1. bare β-Si3N4(10-10), surface N atom (bonded to 3 Si; 2.0 Å below the adsorbate-free surface's top heavy atom; one of 2 alike) beside reacted AlMe3 (split into CH3Al (on N) and 2 × CH3 (on Si)), coverage 0.76 per nm²: r2SCAN+rVV10 (remark: other products may be lower) shortest N–Si bond length 1.74 angstrom, longest N–Si bond length 1.77 angstrom
2. Ce-alloyed polar Pca2₁ HfO2 with Ce on 6.25% of cation sites, Hf30Ce2O64 SQS supercell, one configuration, matched to the polar phase's (001) plane at +3% biaxial strain, own lowest-energy orientation: DFT-r2SCAN (remark: not checked against measurements) pseudocubic lattice parameter, shortest axis 4.980 angstrom, pseudocubic lattice parameter bpc, with apc ≤ bpc ≤ cpc 5.210 angstrom, pseudocubic long-axis length 5.426 angstrom
3. gas-phase oxidative addition NbCp(CO)3 + SiH2Cl2 → Nb(SiH2Cl)CpCl(CO)3: ωB97X-D3(BJ) entropy change from separated reactants to the transition state on the singlet potential energy surface at 298 K and 1 bar -193.8 J/(mol K), zero-point vibrational energy contribution to the enthalpy of activation from separated reactants along the singlet path 5.0 kJ mol⁻¹
4. the aqueous cleavage of the Si-O bond of Si(OH)F2-OSiH3 (a cluster model of SiO2) by water, 4 further explicit waters, in pure water, associative path: PBE0-D3(BJ)/SMD//B3LYP-D4 (remark: this method missed its lab check) ΔG(separated reactants → adduct IM3) at 25 °C 41.8 kJ mol⁻¹, G(product complex) − G(separated reactants) at 25 °C 13.5 kJ mol⁻¹
5. O vacancy near the interface in Al2O3/SiO2/Si(001), 0.9 Å into the amorphous SiO2 from interface 4, the lower (001) face of Si against SiO2, at a site bonded to 2 Si, Fermi level at the VBM of Si, against O2 molecules: DFT-r2SCAN (remark: one site in one model; includes a wider rearrangement of the stack; not converged with the cell's size; not checked against measurements) defect formation energy E_f for q = +1 7.46 eV
6. MoO2Cl2 on unpassivated Ge(111) (2×2) with adatoms and rest atoms, non-dissociative adsorption, θ = 0.60 nm⁻²: rev-vdW-DF2//r2SCAN+rVV10 (remark: the same calculation in r2SCAN+rVV10 missed its lab check; partly dissociated, with a bond stretched by over 18%; a bond of the surface opens) adsorption energy (negative if bound) -0.99 eV
7. reaction Ir(cod)(Cp)* → Ir(cod)* + (Cp)* on Ir(211), cod: 1,5-cyclooctadiene: rev-vdW-DF2 (remark: this method missed its lab check; the path may rise further; only an estimate, as no saddle converged) transition-state energy referenced to the vapor-phase reactant -2.64 eV
8. amorphous indium gallium oxide with an atomic In:Ga ratio of 1:1, Ga atom (bonded to 4 O; 2.95 Å from the defect) at an O vacancy holding two H (charge 0; as two H on metals; the missing O was bonded to 2 In and 1 Ga; nearest metals Ga at 1.7 Å, In at 2.2 Å, In at 2.2 Å, In at 3.6 Å and Ga at 3.7 Å): LAK on r2SCAN geometries (remark: such values missed their lab check; a learned potential made the glass) ⁷¹Ga NMR quadrupolar coupling parameter C_Q 19.9 MHz
9. surface step N2H4* + Br* → NH2NH* + HBr* on an Mo(321) slab carrying 6.3 preadsorbed Br atoms per nm², lateral cell area: 1.11 nm²: r2SCAN+rVV10//rev-vdW-DF2 (remark: the same calculation in rev-vdW-DF2 missed its lab check on clean surfaces' barriers; the layer rearranges into a higher form than its reference, and a lower one may exist; it binds differently on the clean surface) transition-state energy relative to that on the clean surface, both referenced to the gas phase 1.08 eV
10. reaction Si2H6* → 2 SiH3* on Si-terminated CoSi2(111) precovered with 3.4 (EtCp) per nm², lateral cell area: 1.49 nm²: r2SCAN+rVV10//rev-vdW-DF2 (remark: the same calculation in rev-vdW-DF2 missed its lab check on clean surfaces' barriers; the layer has a lower arrangement that the search missed; DFT didn't follow the whole path) activation barrier relative to the adsorbed reactant 2.12 eV, transition-state energy referenced to the vapor-phase reactant 1.76 eV
11. hydroxylated wurtzite ZnO(0001), with 5.6 bridging OH per nm², surface Zn atom (bonded to 5 O; 1.1 Å below the adsorbate-free surface's top heavy atom; one of 2 alike) beside intact adsorbed SiMe3(NMe2), coverage 0.92 per nm²: PBEsol ΔSCF on r2SCAN+rVV10 geometries (remark: its lab check passed, but had no case like this; the slab has an unscreened polarization field; the slab's own field lowers the top's lines by roughly 0.2 eV against the substrate's; a bond of the surface opens) binding energy offset of the zinc 2p3/2 photoemission peak from the substrate's own peak 0.10 eV
12. amorphous In-Ga-Zn-O (In:Ga:Zn = 4:1:1), In atom (bonded to 5 O at 2.06 to 2.26 Å), pristine, quenched model 5: LAK on r2SCAN geometries (remark: such values missed their lab check, which had only other elements; a learned potential made the glass) quadrupole coupling constant C_Q of ¹¹⁵In 153 MHz